{"compound": "methylated a-SiO₂ slab modeling SiOCH, bearing 2.8 Si-CH₃ groups and 1.4 OH groups per nm²", "system": "bis(ethylcyclopentadienyl)ruthenium adsorbed on a full inhibitor layer of benzoic acid (bound by PhCOOH + OH* → C7H5O2* + H2O; 0.7 per nm²), A = 1.45 nm², P = 10 Pa", "method": "transition-state theory on optB88-vdW//r²SCAN+rVV10", "remark": "not checked against measurements; one patch of a glass that a learned potential made; the slab may have a lower form; with estimated vibrations", "log10 of the equilibrium fractional coverage by the intact molecule, ignoring reactions (250 °C)": -4.5}